* intermetallic Zn₄Al, thin film exposing the (101̄1) face, around 10 Å thick, {733} surface in the parent cubic setting: HSE06 hybrid DFT work function 4.10 eV
* rhombohedral niobium gold carbide (Nb₂AuC) [R3m, rhombohedral], (112̄0) face, 6.2 Å thin film: BLYP work function 2.82 eV
* trigonal intermetallic Y₃ZnAl₂ (101̄0) surface [P3̄m1, trigonal], 4.4 Å thin film: DFT-LDA work function 3.43 eV
* intermetallic TaPd₂, thin film exposing the (001) face, ≈12 Å thick, Pd → Ag substitution at the outermost Pd sites: r2SCAN meta-GGA work function 4.39 eV